the RPA on the bulk modulus (on r2SCAN's orbitals) run on Zn2GeSiP4 [I-4] finished: bulk modulus in the random-phase approximation = 89.6 GPa
the RPA on the bulk modulus (on r2SCAN's orbitals) run on AuLaSb2 [P4/nmm] finished: bulk modulus in the random-phase approximation = 78 GPa
the RPA on the bulk modulus (on r2SCAN's orbitals) run on HfZr2C2 [C2/c] finished: bulk modulus in the random-phase approximation = 175 GPa
the RPA on the bulk modulus (on r2SCAN's orbitals) run on Re3NbTa4 [Pmmm] finished: bulk modulus in the random-phase approximation = 270.5 GPa
the RPA on the bulk modulus (on PBEsol's orbitals) run on SnNa3 [I4/mmm] finished: bulk modulus in the random-phase approximation = 19.4 GPa
the RPA on the bulk modulus (on r2SCAN's orbitals) run on CdSc2H2 [I4/mmm] finished: bulk modulus in the random-phase approximation = 85 GPa
the RPA on the bulk modulus (on r2SCAN's orbitals) run on Ga3Ta5 [I4/mcm] finished: bulk modulus in the random-phase approximation = 196 GPa
the RPA on the bulk modulus (on r2SCAN's orbitals) run on Zr6Ni2N [C2/m] finished: bulk modulus in the random-phase approximation = 134 GPa
the RPA on the bulk modulus (on r2SCAN's orbitals) run on Ni12CaB6 [R-3m] finished: bulk modulus in the random-phase approximation = 176 GPa
the RPA on the bulk modulus (on r2SCAN's orbitals) run on Ta3HfSi2 [Fmm2] finished: bulk modulus in the random-phase approximation = 205 GPa
the RPA on the bulk modulus (on r2SCAN's orbitals) run on CuPtY [Cmcm] finished: bulk modulus in the random-phase approximation = 110.6 GPa
the RPA on the bulk modulus (on r2SCAN's orbitals) run on Al2Zn3S6 [R3] finished: bulk modulus in the random-phase approximation = 53.2 GPa
the RPA on the bulk modulus (on r2SCAN's orbitals) run on MgCoGe [P4/nmm] finished: bulk modulus in the random-phase approximation = 95 GPa
the RPA on the bulk modulus (on r2SCAN's orbitals) run on La2Ni3P4 [P-4m2] finished: bulk modulus in the random-phase approximation = 131 GPa
the RPA on the bulk modulus (on r2SCAN's orbitals) run on RuScGe [P-62m] finished: bulk modulus in the random-phase approximation = 159 GPa
the RPA on the bulk modulus (on r2SCAN's orbitals) run on NbTiC2 [R-3m] finished: bulk modulus in the random-phase approximation = 283 GPa
the RPA on the bulk modulus (on r2SCAN's orbitals) run on B82-AlZr2 finished: bulk modulus in the random-phase approximation = 107 GPa
the RPA on the bulk modulus (on r2SCAN's orbitals) run on Ta4AlC3 [P63/mmc] finished: bulk modulus in the random-phase approximation = 246 GPa; vs lab value: bulk modulus 261 GPa (high-pressure X-ray diffraction)
the RPA on the bulk modulus (on r2SCAN's orbitals) run on In3Au2Li3 [R3m] finished: bulk modulus in the random-phase approximation = 68.9 GPa
the RPA on the bulk modulus (on r2SCAN's orbitals) run on zinc aluminate spinel finished: bulk modulus in the random-phase approximation = 214 GPa; vs lab value: bulk modulus 207 GPa (spinel, 298 K, isothermal, second-order Birch-Murnaghan fit, high-pressure X-ray diffraction)
the RPA on the bulk modulus (on r2SCAN's orbitals) run on Cu2La4O [I4/mmm] finished: bulk modulus in the random-phase approximation = 65.1 GPa
the RPA on the bulk modulus (on r2SCAN's orbitals) run on MoTi3N4 [Pm-3m] finished: bulk modulus in the random-phase approximation = 298 GPa
the RPA on the bulk modulus (on r2SCAN's orbitals) run on fcc aluminum finished: bulk modulus in the random-phase approximation = 85.2 GPa; vs lab value: bulk modulus 70 GPa
the RPA on the bulk modulus (on r2SCAN's orbitals) run on Zr3N [P6322] finished: bulk modulus in the random-phase approximation = 146 GPa